Calculations on the reaction Rh(C2H4)2(acac)* → Rh(C2H4)(acac)* + C2H4* on Rh(111) (acac: acetylacetonate) with rev-vdW-DF2 (remark: it probably has a faster way to split; DFT didn't follow the whole path) yield a TS Rh···C distance (bond cleavage) of 2.12 Å, a ν‡ (magnitude of the imaginary frequency, fixed slab) of 195 cm⁻¹, a net QTAIM charge on the adsorbate in the transition state of -0.46 e and a ZPE correction to the forward barrier of -0.06 eV.